First-principles data

Ir9TiZr2 (space group P4/mmm) | r2SCAN meta-GGA | average QTAIM atomic volume of Zr: 10.8 Å^3 | average QTAIM atomic volume of Ti: 8.4 Å^3 | average QTAIM atomic volume of Ir: 16.8 Å^3
Ag3LaSr (space group Cmcm) | r2SCAN meta-GGA | average QTAIM atomic volume of Sr: 20.7 Å^3 | average QTAIM atomic volume of La: 28.0 Å^3 | average QTAIM atomic volume of Ag: 29.9 Å^3
Na3NpO6 (space group P21/c) | r2SCAN meta-GGA | average QTAIM atomic volume of Na: 8.8 Å^3 | average QTAIM atomic volume of Np: 13.6 Å^3 | average QTAIM atomic volume of O: 16.1 Å^3
Na2UO3(IO3)4 (space group C2) | r2SCAN meta-GGA | average QTAIM atomic volume of Na: 9.1 Å^3 | average QTAIM atomic volume of U: 14.6 Å^3 | average QTAIM atomic volume of I: 16.7 Å^3 | average QTAIM atomic volume of O: 16.6 Å^3